First-principles data

quadruple perovskite CaCu3Mn4O12 (Im-3)
functional: WC
remark: doubtful: it includes the strain energy of another functional's geometry
formation enthalpy: -1.7 eV atom⁻¹